ωB97X-D3(BJ) run on gaseous Pd(OH)(Me-amd)⁻, doublet, anion of: (N,N'-dimethylacetamidinato)(hydroxo)palladium finished: distance between the palladium and oxygen atoms = 2.033 Å, center-to-ligand d_min(Pd–N) = 2.095 Å, maximum centre-to-ligand Pd–N distance = 2.581 Å, angle between two Pd–N bonds = 56 deg, smallest angle between Pd–N and Pd–O bonds at the same Pd atom = 128 deg, maximum N–Pd–O valence angle = 175 deg
DD-r2SCAN run on ordered Hf0.5Zr0.5O2 (Pc), F–H complex (F_{O}–H_{i}), on the O sublattice with 1 Hf and 2 Zr neighbours, average bond length 2.11 Å, total magnetization 1 μB for q = -1 and 0 μB for q = -2 (remark: one charge is never the lowest (negative U); one vibration describes it poorly; from an extrapolated curve; such barriers missed their lab check, and real ones can be far lower) finished: Marcus barrier for electron capture in charge state -1 = 0.12 eV
harmonic transition-state theory on r2SCAN+rVV10//rev-vdW-DF2 run on the reaction SiH3N(C(CH3)(NCH(CH3)2))(CH(CH3)2)* → iPr-amd* + SiH3* on Ni-terminated δ-Ni2Si(100) (axes b < a < c), iPr-amd: N,N'-diisopropylacetamidinate (remark: the same calculation in rev-vdW-DF2 missed its lab check on barriers; a lower, chelated state may have been missed; it probably has a faster way to split) finished: base-10 logarithm of the forward reaction rate constant in s⁻¹ at 200 °C = 2.5, base-10 logarithm of the forward reaction rate constant in s⁻¹ at 300 °C = 4.3, base-10 logarithm of the forward reaction rate constant in s⁻¹ at 400 °C = 5.5
HSE06 at r2SCAN's lattice run on α-alumina, P-for-Al substitution (P_{Al}), C3 geometry, q = -2 finished: interatomic distance d_P–O from the defect P, averaged over 3 adjacent O atoms = 1.922 Å
r2SCAN+rVV10 run on a-WO3, reaction W-O + H2O → W-OH + H-O of one molecule with one W-O bond, at the activated complex for one 1.84 Å bond taken because it yields a low product, the attacked W being bonded to 4 O and the leaving O to 2 W at an angle of 122° to that bond (remark: a learned potential made the glass; other bonds change too; its cells are open ones, with large voids) finished: imaginary wavenumber ν̃‡ with the spectator glass atoms fixed = 888 1/cm, r(W_attacked–O_leaving) = 2.21 Å, d(W–O) between the attacked atom and the O from the molecule = 2.02 Å, distance d(O–H) between the molecule's O and the H being transferred = 1.24 Å, distance between the leaving-group oxygen and the transferring hydrogen = 1.18 Å
transition-state theory on r2SCAN+rVV10 with rev-vdW-DF2's prefactor run on a single Ge adatom on bare TiN(111), ending in Ti (remark: this method missed its lab check on barriers; the program warned about an electronic state; the slab's magnetism may be an artefact) finished: Γ_hop per path in the easiest direction at 25 °C = 2.6e+08 s⁻¹, Γ_hop per path in the easiest direction at 100 °C = 1.7e+09 s⁻¹, Γ_hop per path in the easiest direction at 250 °C = 1.4e+10 s⁻¹, Γ_hop per path in the easiest direction at 400 °C = 4.4e+10 s⁻¹
r2SCAN run on amorphous Ga2O3, O atom (bonded to 3 Ga; 2.57 Å from the defect) at interstitial H (charge -1; as a hydroxyl; nearest metals Ga at 2.5 Å, Ga at 2.6 Å, Ga at 2.9 Å, Ga at 3.2 Å and Ga at 3.2 Å) (remark: not checked against measurements; a learned potential made the glass; it may ionize in a larger cell; metals trap two of the electrons; without the cell's charged background, about 0.2 eV higher per unit of positive charge; with the core hole its sign may differ) finished: O 1s binding energy shift in the initial-state approximation, relative to the O mean in the pristine film = -0.54 eV, O 1s BE shift (initial state only, same atom, defective minus pristine) = -0.59 eV
B2GP-PLYP-D3(BJ)//ωB97X-D3(BJ) run on gaseous Cr(C6H6)(CO)2, name: (benzene)dicarbonylchromium (remark: not checked against measurements; a ground state's spin is unsure; spin-contaminated) finished: vertical ionization energy = 6.50 eV, first adiabatic ionization energy = 6.17 eV, E(neutral) − E(anion) with both at the neutral equilibrium geometry = 0.49 eV, adiabatic electron affinity Eea = 1.00 eV
rev-vdW-DF2 on r2SCAN+rVV10 geometries run on amorphous CaMgSi2O6, reaction Ca-O + NH3 → Ca-NH2 + H-O of one molecule with one Ca-O bond, at one 2.44 Å bond picked as typical, with the attacked Ca bonded to 5 O, and the leaving O to 1 Si, 1 Mg and 2 Ca at angles of 90°, 95° and 123° to the bond (remark: not checked against measurements; a learned potential made the glass; the search is unsure in glasses with a metal) finished: pre-reaction complex (PRC) formation energy from the free gas molecule and the empty glass host = 0.49 eV
PBEsol run on cubic indium arsenide (F-43m), under [221] uniaxial tensile stress finished: true tensile stress at 1% strain = 0.79 GPa, true tensile stress at 2.5% strain = 1.95 GPa, true tensile stress at 5% strain = 3.76 GPa, true tensile stress at 7.5% strain = 5.39 GPa, true tensile stress at 10% strain = 6.77 GPa, true tensile stress at 12.5% strain = 7.87 GPa
LDA run on (Sr, Si)-codoped w-GaN with Sr on 4.17% and Si on 4.17% of cation sites, stress-free, single Ga44Sr2Si2N48 special quasirandom structure, collective polarization reversal through the hexagonal-BN-like intermediate (remark: not checked against measurements) finished: energy barrier for polarization reversal = 475.7 meV per formula unit, E_reversed − E_initial (dopants fixed in place) = 2.5 meV per formula unit, ferroelectric polarization Ps along c, half of the total reversal 2P_s = 134.9 μC/cm²
PBEsol run on a-Ti36Si54N10, melt-quench model (remark: a learned potential made the glass) finished: typical distance from each N atom to its closest N neighbor = 2.79 Å, typical N–Ti distance (closest Ti to each N) = 1.99 Å, typical N–Si distance (closest Si to each N) = 2.38 Å, typical distance from each Ti atom to its closest Ti neighbor = 2.90 Å, typical Ti–Si distance (closest Si to each Ti) = 2.53 Å, typical distance from each Si atom to its closest Si neighbor = 2.43 Å